Simulation summary

| Compound | Symmetry | System | Functional | Remark | Result |
|---|---|---|---|---|---|
| Cu2ZnGeSe2S2 | Fmm2 | - | r²SCAN + spin-orbit coupling | The undoped crystal's own electrons and holes change the coefficient by 10 μV/K or more up to 10¹⁸ per cm³ at 600 K and up to 10¹⁹ at 900 K, and the second set's often at heavier doping and lower temperature too. Those values, of which some even have their sign reversed, hang on the gap, and on giving electrons and holes the same relaxation time. r2SCAN usually makes a gap too narrow. HSE06 gives these bands a gap of 1.13 eV | c-axis electrical conductivity per relaxation time σ/τ of the undoped material at 300 K 0.00051 ×10¹⁸ per Ω m s; c-axis electrical conductivity per relaxation time σ/τ of the undoped material at 600 K 0.070 ×10¹⁸ per Ω m s; c-axis electrical conductivity per relaxation time σ/τ of the undoped material at 900 K 0.49 ×10¹⁸ per Ω m s |
| Mg₂Te₃ | C2/c, No. 15 | 300 K | r²SCAN+rVV10 | - | phonon thermal conductivity along the a axis 0.92 W/m·K; phonon thermal conductivity along b 1.2 W/m·K; lattice thermal conductivity κ_l in the c direction 2.0 W/m·K |
| Cu2CdGeS4 | I-42m | - | r²SCAN | - | temperature coefficient of the conduction band edge at 300 K (fixed lattice) -0.14 meV/K; zero-point renormalization of the conduction band minimum at fixed lattice parameters -35 meV; CB edge energy shift ΔE_c at 300 K excluding lattice expansion -62 meV |
| Mg₃O₄Zn | P4/mmm, No. 123 | - | r²SCAN | - | rms vibrational amplitude of magnesium along a single axis at T = 0 K 0.047 angstrom; rms vibrational amplitude of zinc along a single axis at T = 0 K 0.039 angstrom; rms vibrational amplitude of oxygen along a single axis at T = 0 K 0.052 angstrom |
| CdHgTe₂ | I4̄2d, No. 122 | - | r²SCAN + spin-orbit coupling | The undoped crystal's own electrons and holes change the coefficient by 10 μV/K or more up to 10¹⁸ per cm³ at 300 K, up to 10¹⁹ at 600 K and up to 10¹⁹ at 900 K, and the second set's often at heavier doping and lower temperature too. Those values, of which some even have their sign reversed, hang on the gap, and on giving electrons and holes the same relaxation time. r2SCAN usually makes a gap too narrow. HSE06 gives these bands a gap of 0.48 eV | σ/τ (undoped, 300 K) 0.089 ×10¹⁸ per Ω m s; σ/τ (undoped, 600 K) 0.55 ×10¹⁸ per Ω m s; σ/τ (undoped, 900 K) 1.3 ×10¹⁸ per Ω m s |
| BiCdClO₂ | P2₁/m, No. 11 | - | r²SCAN+rVV10 | - | Bi–O nearest-neighbor distance 2.10 angstrom; Cd–O nearest-neighbor distance 2.26 angstrom; Cd–Cl nearest-neighbor distance 2.54 angstrom |
| thiospinel CoRh2S4 | Fd-3m | - | r²SCAN and HSE06 | - | highest polar LO phonon frequency 353 cm-1 |
| SnSiF6 | C2/c | - | r²SCAN | - | volume 13 Å³/atom |
| BaCaGa₄O₈ | Imm2, No. 44 | conduction electrons | r²SCAN + spin-orbit coupling | - | thermopower S with 1e+18 carriers/cm³ at 300 K -366 μV K⁻¹; thermopower S with 1e+19 carriers/cm³ at 300 K -180 μV K⁻¹; thermopower S with 1e+20 carriers/cm³ at 300 K -53 μV K⁻¹ |
| infinite-layer CaCuO₂ | - | - | r²SCAN | - | rms vibrational amplitude of calcium along a single axis at T = 298 K 0.077 angstrom; rms vibrational amplitude of copper along a single axis at T = 298 K 0.069 angstrom; rms vibrational amplitude of oxygen along a single axis at T = 298 K 0.087 angstrom |
| ScNiZn | Cmcm | - | r²SCAN | - | electron–phonon mass-enhancement parameter λ 0.36; relative contribution of the three lowest phonon branches to λ 20 %; superconducting transition temperature 0.13 K; superconducting critical temperature T_c (anisotropic calculation) 0.24 K; McMillan T_c 0.15 K; superconducting transition temperature from the Allen–Dynes formula 0.15 K |
| perovskite KCoF3 | Pm-3m | - | r²SCAN+U | - | rms vibrational amplitude of potassium along a single axis at T = 298 K 0.121 angstrom; rms vibrational amplitude of cobalt along a single axis at T = 298 K 0.073 angstrom; rms vibrational amplitude of fluorine along a single axis at T = 298 K 0.126 angstrom |
| GeS₄Zn₂ | I4̄2m, No. 121 | 600 K | r²SCAN | - | intragrain lattice thermal conductivity along a for a grain size of 100 nm 2.6 W/m·K; κ_L ∥ b (within one 100 nm grain) 2.6 W/m·K; intragrain lattice thermal conductivity along c for a grain size of 100 nm 4.4 W/m·K |
| InMgNbRu | F4̄3m, No. 216 | - | r²SCAN | - | stiffness coefficient c11 190 GPa; stiffness coefficient c12 134 GPa; stiffness coefficient c44 73.7 GPa |
| AgAlO₂ | P6₃/mmc, No. 194 | Al 2p3/2 level | HSE06 | - | core-level binding energy referenced to the VBM 71.71 eV |
| cubic perovskite O₃PbZr | - | O 1s level, reference: IrO2, in space group 136 | r²SCAN | - | core-level binding energy referenced to the VBM 527.34 eV; core-level ΔE_b -2.66 eV; initial-state shift -3.65 eV; screening contribution to ΔE_B 0.99 eV |